At the r2SCAN meta-GGA level, the (2 1 0) surface plane of Ti₅N₄ (P1̄) shows a γ_surf of 1.64 J m-2.

According to r2SCAN+U, LiBeVO4 (I-4) has a shear modulus of 43 GPa and a Young's modulus of 104 GPa.

At the r2SCAN meta-GGA level, the (1 0 1) surface plane of Pt₃Ta (Pmmn) shows an E_vac − EF of 5.26 eV.

At the r2SCAN meta-GGA level, Sc₁₅GdBa₁₆O₄₀ (P1) shows an incompressibility of 99 GPa.

According to r2SCAN meta-GGA, the (112̄0) surface plane of HfSc (P6̄m2) has a γ_surf of 1.63 J m-2.

According to r2SCAN+rVV10, Cu₆Ni₃₀Ta₆KTe₆ (Cmmm) has an incompressibility of 52 GPa.

According to r2SCAN meta-GGA, HgPd₅P (P4/mmm) has an atomic volume of 15.7 A^3/atom.

According to r2SCAN+rVV10, hcp Cd (NSP calculation) has a formation energy from the elements of 0.00 eV/atom. Experiment gives Cd (α) a formation enthalpy of -0.14 kcal/mol, or -0.00607 eV/atom (298 K, relative to gamma Cd).

At the r2SCAN+rVV10 level, Sr2IrAl (R3m) shows an incompressibility of 31 GPa.

According to r2SCAN meta-GGA, Cu3Nb4O11 (R-3c) (remark: the magnetic order is undecided) has a highest magnetic moment on any atom of 0.20 μB, a saturation magnetisation μ_0M_s of 0.05 T, an unsigned degree of spin polarisation at EF of 51 % and a lowest energy among non-FM spin configurations, referenced to FM of 3 meV per magnetic atom.

At the r2SCAN meta-GGA level, the V_Ni⁰ defect in Pd₉Ni₃Ti₄ (Amm2) shows a net moment change per monovacancy (ΔM_vac) of 0.00 μB.

At the HSE06 hybrid DFT level, AgGePH₃Br₃ (R3m) shows a calculated energy gap of 2.26 eV.

According to r2SCAN meta-GGA, the (001) surface of BaCu2Te2 (I4/mmm) has an ionisation energy of 1.50 eV.

According to r2SCAN+rVV10, the (103) surface of TlInTeO6 (P-421m) has a γ_surf of 1.26 J m-2.

At the r2SCAN+rVV10 level, Ga₂ScAs₂Te₂ (P3̄m1) shows a calculated energy gap of 0.00 eV.

At the r2SCAN meta-GGA level, LaTa3O9 (Pmma) shows a magnetic moment of 0.00 μB/atom.